According to GGA-PBEsol, Pt3CoPd4Fe in Cm has a calculated energy gap of 0.0 eV. At the AM05 level, Pd3Sn in I4/mmm shows a mean density of states in a window of roughly ±0.4 eV centred on E_F of 0.408 states/eV per atom. At the r2SCAN meta-GGA level, the (110) facet of GaRuMnTa in F-43m (8.5 Å film) (remark: doubtful: it includes the strain energy of another functional's geometry) shows a surface formation energy of 1.8 J/m2. At the Hartree-Fock level, Al substituting for Zn in La2ZnVO6 in R-3 (1 in 4) shows a net spin magnetization integrated over the cell of 5 Bohr magnetons and a maximum local spin moment of 1.348 Bohr magnetons. At the WC level, the (111) facet of SnRa2 in Fm-3m (4.9 Å film) (remark: doubtful: it includes the strain energy of another functional's geometry) shows a surface formation energy of 0.3 J/m2. According to BEEF-vdW, Cs4Pb2Cl4I3Br in Amm2 has a directionally averaged hole effective mass (harmonic mean) of 0.776 mₑ and a mixing enthalpy with respect to I4/mmm Cs2PbCl2Br2 and I4/mmm Cs2PbCl2I2 of 1.631 meV atom⁻¹. At the r2SCAN+rVV10 level, the (110) facet of Al2VTi in P4/mmm (3.8 Å film) shows a work function Φ of 4.1 eV. According to OFR2, Hf substituting for Zr in ZrCu5 in P6/mmm (1 in 6) has a mean density of states in a window of roughly ±0.4 eV centred on E_F of 0.692 states/eV per atom. At the MS1 level, a Sn dopant on a B site in chalcopyrite CuBS2 (1 in 8) (remark: doubtful: it includes the strain energy of another functional's geometry) shows a substitution energy E_sub of 2.7 eV. At the GGA-PBEsol level, the (010) facet of MoTaN in Cm (4.4 Å film) shows a work function Φ of 3.8 eV. At the r2SCAN meta-GGA level, a neutral Bi vacancy (8-fold site) in Bi3O4Br in P4/mmm (32-atom cell) shows a mean radial shift ⟨Δr⟩ of the defect's first neighbours (negative if inward) of 0.172 Å and a maximum host-atom displacement of 0.203 Å. At the MS-B86bl level, a Hf dopant on a La site (site 4 of 4) in AgAu3La4 in Pm (1 in 16) shows a mean density of states in a window of roughly ±0.4 eV centred on E_F of 0.851 states/eV per atom. At the PBEsol+DMFT level, a (001) surface slab of Al2Cr (about 12 Å thick) shows a calculated energy gap of 0.0 eV. According to GGA-PBEsol, a neutral O interstitial in strontium tellurate in I4_1/a (24-atom cell, from the pure elements) has a formation energy of 1.4 eV. According to DFT-LDA, Al5Co2 in P6_3/mmc has a mean density of states in a window of roughly ±0.4 eV centred on E_F of 0.281 states/eV per atom. At the AM05 level, Cu2Li3O4 in C2/m shows a mean density of states in a window of roughly ±0.4 eV centred on E_F of 0.417 states/eV per atom and a maximum local spin moment of 0.000 Bohr magnetons.